{"compound": "CrNiSe2", "space_group": "P-3m1", "system": "under 2.5 GPa pressure", "method": "r2SCAN meta-GGA", "volume [Å^3/atom]": 17}
{"compound": "ordered Hf0.25Ti0.75Si", "space_group": "Pmmm", "method": "DFT (PBEsol)", "volume [Å^3/atom]": 15}
{"compound": "SnTeO5", "space_group": "Amm2", "method": "SevenNet-l3i5 (machine-learned potential)", "volume [Å^3/atom]": 15}
{"compound": "TaAs", "space_group": "I4_1md", "system": "(001) biaxial strain, ε = +1%", "method": "DFT (PBEsol)", "volume [Å^3/atom]": 17}